Simulation summary

chalcopyrite MgSnP2, +3.6% uniaxial deformation along [110], cell otherwise fixed | PBEsol (remark: doubtful) | relative permittivity εr (electronic contribution, averaged over directions) 9.705 | directionally averaged long-wavelength refractive index 3.115
MgIn2S4 in P-42m, no. 111 | r2SCAN+D3(BJ) | relative permittivity εr (electronic contribution, averaged over directions) 4.964 | directionally averaged long-wavelength refractive index 2.228 | double refraction (ne − no) -0.074
BaSr3O8 in Immm, no. 71 | r2SCAN+D3(BJ) | relative permittivity εr (electronic contribution, averaged over directions) 3.175 | directionally averaged long-wavelength refractive index 1.782
MgZn2CdS3Se in Cm, no. 8 | PBEsol | relative permittivity εr (electronic contribution, averaged over directions) 5.925 | directionally averaged long-wavelength refractive index 2.434
Ca2MgN2 in Cc, no. 9 | PBEsol (remark: doubtful) | relative permittivity εr (electronic contribution, averaged over directions) 6.885 | directionally averaged long-wavelength refractive index 2.624
BiTaO4 in Cmc21, no. 36 | LDA | relative permittivity εr (electronic contribution, averaged over directions) 6.105 | directionally averaged long-wavelength refractive index 2.471
Ba6ZrSe5O3 in Fmm2 | r2SCAN+D3(BJ)-ATM | relative permittivity εr (electronic contribution, averaged over directions) 4.696 | directionally averaged long-wavelength refractive index 2.167
Cs2CaI4 in I4/mmm, no. 139 | PBEsol | relative permittivity εr (electronic contribution, averaged over directions) 3.250 | directionally averaged long-wavelength refractive index 1.803 | double refraction (ne − no) -0.011
Cd2SbI in I-42d | PBEsol (remark: doubtful) | relative permittivity εr (electronic contribution, averaged over directions) 9.054 | directionally averaged long-wavelength refractive index 3.009
Al6P2As3Sb in P-4m2 | PBEsol (remark: doubtful) | relative permittivity εr (electronic contribution, averaged over directions) 9.586 | directionally averaged long-wavelength refractive index 3.096
MgCdSSe in P3m1, no. 156, P = 3 GPa | r2SCAN+D4 | relative permittivity εr (electronic contribution, averaged over directions) 4.824 | directionally averaged long-wavelength refractive index 2.196
Li3H3I2ClBr3 in Cm, no. 8, (001) plane strained biaxially by +0.5% | r2SCAN+D3(BJ)-ATM | relative permittivity εr (electronic contribution, averaged over directions) 2.797 | directionally averaged long-wavelength refractive index 1.673
SrCa2SSe2 in Immm | r2SCAN+D3(BJ) | relative permittivity εr (electronic contribution, averaged over directions) 4.807 | directionally averaged long-wavelength refractive index 2.193
CsTlTe in P3m1, no. 156 | AK13 | relative permittivity εr (electronic contribution, averaged over directions) 5.065 | directionally averaged long-wavelength refractive index 2.251
ScCu3In2O6 in P-3m1, no. 164 | AK13 | relative permittivity εr (electronic contribution, averaged over directions) 4.842 | directionally averaged long-wavelength refractive index 2.201
RbIBr2 in P63/mmc, no. 194, same cell size and shape as KIBr2 | PBEsol | relative permittivity εr (electronic contribution, averaged over directions) 3.061 | directionally averaged long-wavelength refractive index 1.750 | double refraction (ne − no) 0.646
Ag3SeF in R3, no. 146 | r2SCAN (remark: doubtful) | relative permittivity εr (electronic contribution, averaged over directions) 7.585 | directionally averaged long-wavelength refractive index 2.754
In2AlGa3P6 in P1, no. 1 | r2SCAN+D3(BJ)-ATM | relative permittivity εr (electronic contribution, averaged over directions) 9.137 | directionally averaged long-wavelength refractive index 3.023
Li4CaP2 in R-3m | GAM | relative permittivity εr (electronic contribution, averaged over directions) 7.895 | directionally averaged long-wavelength refractive index 2.810 | double refraction (ne − no) 0.190
SiBiTe3 in R-3 | r2SCAN+D3(BJ)-ATM (remark: doubtful) | relative permittivity εr (electronic contribution, averaged over directions) 12.85 | directionally averaged long-wavelength refractive index 3.584
Ca2Zn3STe4 in R3m, no. 160 | PBEsol (remark: doubtful) | relative permittivity εr (electronic contribution, averaged over directions) 6.968 | directionally averaged long-wavelength refractive index 2.640
CdMgSTe in Pmm2, no. 25, (100) plane strained biaxially by -1.5% | PBEsol (remark: doubtful) | relative permittivity εr (electronic contribution, averaged over directions) 6.268 | directionally averaged long-wavelength refractive index 2.503
CsRbIn2Br6 in Cm, no. 8 | PBEsol | relative permittivity εr (electronic contribution, averaged over directions) 3.102 | directionally averaged long-wavelength refractive index 1.761
K2CdSnS4 in I-4 | r2SCAN+D3(BJ)-ATM | relative permittivity εr (electronic contribution, averaged over directions) 4.247 | directionally averaged long-wavelength refractive index 2.061 | double refraction (ne − no) -0.102
Tl2HfZrS4Cl2 in Pm, no. 6 | PBEsol (remark: doubtful) | relative permittivity εr (electronic contribution, averaged over directions) 7.378 | directionally averaged long-wavelength refractive index 2.716
Sr4TiSnO8 in C2/m, no. 12 | r2SCAN | relative permittivity εr (electronic contribution, averaged over directions) 4.005 | directionally averaged long-wavelength refractive index 2.001
Al4BAs3Sb2 in Cm, no. 8 | PBEsol (remark: doubtful) | relative permittivity εr (electronic contribution, averaged over directions) 11.27 | directionally averaged long-wavelength refractive index 3.357
ScZn2SbS3O3 in P1, no. 1 | r2SCAN | relative permittivity εr (electronic contribution, averaged over directions) 6.382 | directionally averaged long-wavelength refractive index 2.526
CdZn3W4O16 in P2, on the lattice of MgZn3W4O16 | r2SCAN+D3(BJ)-ATM | relative permittivity εr (electronic contribution, averaged over directions) 4.891 | directionally averaged long-wavelength refractive index 2.212
Au3NbSe2STe in Cm, no. 8 | PBEsol (remark: doubtful) | relative permittivity εr (electronic contribution, averaged over directions) 9.306 | directionally averaged long-wavelength refractive index 3.051
RbLi2BiBr3Cl3 in P1, no. 1, (100) plane strained biaxially by +0.5% | r2SCAN+D3(BJ) | relative permittivity εr (electronic contribution, averaged over directions) 2.914 | directionally averaged long-wavelength refractive index 1.707
K4SiCN4 in C2/m, no. 12 | r2SCAN+D4 | relative permittivity εr (electronic contribution, averaged over directions) 2.872 | directionally averaged long-wavelength refractive index 1.695